{"formula": "acid hydrolysis of the Al–P bond in the AlP cluster model AlCl2(H2O)-PH2 by aqueous H3O⁺", "case": "hydrolysis reaction, 3 additional explicit waters, etchant concentration 1 mol/L", "xc": "ωB97M-V/SMD//B3LYP-D4", "remark": "this method missed its lab check; the vibrations don't confirm a saddle; includes the metal's uptake of water; the metal may hold too few waters", "electronic energy of the second transition state relative to the separated reactants (Al-P breaks) [kJ/mol]": -140.8}
{"formula": "Sn–N bond cleavage in Sn(OH)3-NHSn(OH)3 (a cluster model of an oxidized tin nitride surface) by HF2⁻ in aqueous solution", "case": "1 M etchant, 3 more waters treated explicitly, bond from the metal to the incoming group forms first", "xc": "ωB97M-V/SMD//B3LYP-D4", "remark": "this method missed its lab check; includes the metal's uptake of water; the metal may hold too few waters; forms with a further bridge, which can be much lower, were left out", "electronic energy of the second transition state relative to the separated reactants (Sn-F forms and H transfer) [kJ/mol]": -193.2}